Calculated properties

| Crystal | Symmetry | Functional | E_form [eV per atom] |
|---|---|---|---|
| Sr15ZnCo8Nb8O48 | P1 | r2SCAN+U | -2.73 |